DFT results

Task: estimate the HSE06 with charge correction, and PBE+U band edges corrected to HSE06 result for the Hg impurity in Al$_{2}$Ga$_{34}$N$_{36}$.
Answer: luminescence energy 2.12 eV

Task: estimate the VASP (PBE+U) result for the Hg impurity in Ga$_{31}$In$_{5}$N$_{36}$.
Answer: luminescence energy 1.65 eV and radiative electron capture coefficient 0.455 10⁻¹³ cm³/s

Q: What does HSE06 with charge correction, and PBE+U band edges corrected to HSE06 give for the Zn impurity in Al$_{14}$Ga$_{22}$N$_{36}$?
A: The luminescence energy is 3.09 eV.

Task: estimate the VASP (HSE06 on PBE+U geometries) result for the Hg impurity in Al$_{12}$Ga$_{20}$In$_{4}$N$_{36}$.
Answer: luminescence energy 2.16 eV and radiative electron capture coefficient 0.230 10⁻¹³ cm³/s